Calculated properties

At the HSE06 ΔSCF level, a Zr atom (bonded to 6 O at 1.96 to 2.43 Å; 2.6 Å from the defect's centre; 1.5 Å into the orthorhombic Hf0.5Zr0.5O2 from the interface) at an O vacancy with added 2 H (charge +4; 0.4 Å into the amorphous SiO2 from the interface) in a stack of orthorhombic Hf0.5Zr0.5O2(100) film on an amorphous SiO2 substrate (remark: atoms' shifts narrowly missed their lab check; one small model of the interface; the alloy is an ordered stand-in; the passivant doesn't stay bonded at the defect) shows a core-level Zr 3d binding-energy shift (relative to the same atom without the defect) of 1.35 eV.
At the PBEsol ΔSCF on HSE06 geometries level, a Zr atom (bonded to 1 H at 1.97 Å and 6 O at 2.04 to 2.25 Å; bonded to the added H; 2.9 Å into the amorphous ZrO2 from the interface) at interstitial H (charge -1; 2.0 Å into the amorphous ZrO2 from the interface) in a stack of amorphous ZrO2/amorphous Al2O3 heterostructure (remark: atoms' shifts narrowly missed their lab check; one small model of the interface) shows a core-level Zr 3d binding-energy shift (relative to the same atom without the defect) of -0.25 eV, an initial-state part of the Zr 3d shift (relative to the same atom without the defect) of -0.10 eV and a final-state (screening) part of the Zr 3d shift (relative to the same atom without the defect) of -0.15 eV.